First-principles data

tetragonal ordered Al0.5In0.5N (P4/mmm) by HSE12 (remark: doubtful: it includes the strain energy of another functional's geometry) → mixing enthalpy with respect to Fm-3m InN and Fm-3m AlN 315.6 meV atom⁻¹